formula & symmetry & system & method & result \\
\hline
ZrTiPd$_{2}$Si$_{4}$ & No. 6 & (100) biaxial strain, ε = -1% & DFT-r2SCAN & maximum distance from Ti to its first-shell neighbors 2.705 Å; strain perpendicular to the (100) plane 1.133 % \\
ZrTiO$_{4}$ & No. 31 & (001) biaxial strain, ε = -0.5% & DFT-PBE & maximum distance from Ti to its first-shell neighbors 2.046 Å; strain perpendicular to the (001) plane 0.603 % \\
ZrTi$_{3}$N$_{4}$ & No. 12 & (010) biaxial strain, ε = +2% & DFT-PBE & maximum distance from Ti to its first-shell neighbors 2.314 Å; strain perpendicular to the (010) plane -1.239 % \\
HfTi$_{3}$O$_{8}$ & No. 65 & - & DFT-PBEsol & maximum distance from Ti to its first-shell neighbors 2.012 Å \\
ZrTiSi2 & Pmn21 & -3% uniaxial strain along [100] & DFT-PBE & maximum distance from Ti to its first-shell neighbors 2.815 Å; average strain perpendicular to the loading direction 0.944 % \\
La$_{2}$ZrTiO$_{7}$ & No. 36 & +2% uniaxial strain parallel to [100] & DFT-PBEsol & maximum distance from Ti to its first-shell neighbors 2.065 Å; average strain perpendicular to the loading direction -0.603 % \\
Hf$_{2}$Ti$_{6}$CN$_{3}$ & No. 12 & -3% uniaxial strain parallel to [100] & DFT-r2SCAN & maximum distance from Ti to its first-shell neighbors 2.162 Å; average strain perpendicular to the loading direction 0.988 % \\
Ba$_{2}$TiSnO$_{6}$ & No. 25 & -0.8% uniaxial strain parallel to [001] & DFT-r2SCAN & maximum distance from Ti to its first-shell neighbors 2.042 Å; average strain perpendicular to the loading direction 0.180 % \\